Q: What does a fit to the RPA's screening (on r²SCAN's bands) give for the calcium tin oxide Ca$_{2}$Sn$_{3}$O$_{8}$ in R$\bar{3}$m, no. 166?
A: The screening parameter is 1.39 Å⁻¹.

Q: What does a fit to the RPA's screening (on r²SCAN's bands) give for smithsonite (ZnCO$_{3}$)?
A: The screening parameter is 1.52 Å⁻¹.

Task: estimate the a fit to the RPA's screening (on r²SCAN's bands) result for the potassium aluminum oxide K$_{3}$AlO$_{3}$ in C2/m, no. 12.
Answer: screening parameter 1.35 Å⁻¹

Q: What does a fit to the RPA's screening (on r²SCAN's bands) give for Sc$_{2}$Si$_{2}$O$_{7}$ in P2$_{1}$/c, no. 14?
A: The screening parameter is 1.43 Å⁻¹.

Task: estimate the a fit to the RPA's screening (on r²SCAN's bands) result for ZnH$_{8}$C$_{6}$O$_{4}$ in P$\bar{1}$, no. 2.
Answer: screening parameter 1.36 Å⁻¹